DFT results

crystal, space group, theory, remark, energy of mixing from AuInTe4 and AgInTe4 in the C2/m structure [meV/atom]
triclinic In2AuAgTe8, P-1, MACE-MPA-0 (machine-learned potential), doubtful: the cell and its end members may not have kept one structure, 0.943